Calculated properties

Within SevenNet-0 (machine-learned potential), MgPbS2 [R3m] is found to have a volume per atom of 28.4 A^3/atom. Within DFT-PBE, Ga3PAs2 [I-4m2] (in the unit cell of Al3PAs2) is found to have an average nearest-neighbor distance ⟨d_NN⟩ of 2.438 angstrom and a mean distance between the gallium site and the 4 closest atoms of 2.448 angstrom.